Computed values

crystal, case, theory, remark, quadrupole coupling C_Q of ⁷¹Ga [MHz]
amorphous InGaZnO4 with a low mass density of 5.53 g cm⁻³, "Ga atom (bonded to 4 O at 1.83 to 1.93 Å), quenched sample no. 5, free of defects", r2SCAN with semicore states, such values missed their lab check; a learned potential made the glass, 16.5
amorphous Ga2O3, "Ga atom (bonded to 5 O; 2.39 Å from the defect) at an O vacancy holding one H (charge -1; as H on metal; the missing O was bonded to 3 Ga; nearest metals Ga at 1.8 Å, Ga at 1.9 Å, Ga at 2.4 Å, Ga at 3.3 Å and Ga at 3.6 Å)", LAK on r2SCAN geometries, "such values missed their lab check; a learned potential made the glass; metals trap two of the electrons, and in HSE06 such forms are almost never as stable as charge +1; the sign means little, as η is near 1", 7.0